Calculated properties

r2SCAN on HSE06 geometries predicts that a Ca_Zr center in monoclinic zirconium oxide (charge -1, spin 1/2, about C1 symmetry, nucleus: Zr with 7 O at 2.03 to 2.31 Å, 4.55 Å from the atom with the most spin) (remark: this charge is never the stable one; the isotropic part lacks core polarization; in a test radical the isotropic part was over 25% off the all-electron value) has a ⁹¹Zr anisotropic hyperfine coupling constant b (A∥ = a + 2b) of -0.47 MHz.